Computed values

When cubic Pd3Ag2S in P4132 is calculated with r2SCAN, the bulk elastic modulus is 124 GPa.